BaSrMg₄Ag₆ in P6/mmm, #191, +1.5% biaxial strain parallel to (101̄0)
functional: PBEsol
remark: without LO-TO splitting
highest phonon wavenumber at q = 0 (without LO–TO splitting): 253 cm-1